GW (G0W0 from PBEsol) run on beta-NaS finished: calculated lowest direct band-gap energy E_dir = 2.849 eV
HSE06@PBE run on Ge2CO2 (I-4m2, no. 119), -2.4% biaxial strain in the (001) plane finished: calculated lowest direct band-gap energy E_dir = 2.879 eV
HSE06@PBE run on GeSi3C4 (P3m1, no. 156), -1.5% uniaxial strain along [0001] finished: calculated lowest direct band-gap energy E_dir = 4.329 eV
GW (G0W0 from LDA) run on cubic perovskite HfCaO3, at 4 GPa finished: calculated lowest direct band-gap energy E_dir = 5.811 eV